Formula  System  Method  Remark  Net Rh growth per cycle (400 °C) [atoms/nm²]
ABC-type thermal ALD of Rh on Rh(111) (A = [RhCl(CO)2]2, B = O2, C = NH3)  doses: 10 Pa for 2 s then 100 Pa for 10 s then 100 Pa for 10 s, with 5 s purges  a mean-field microkinetic model on optB88-vdW//rev-vdW-DF2 (worse than guessing on published processes)  this model missed its lab check; the model has no sink for the precursor's carbon, so any that stays limits growth; unlimited, CVD-like growth from an endless supply of gas  170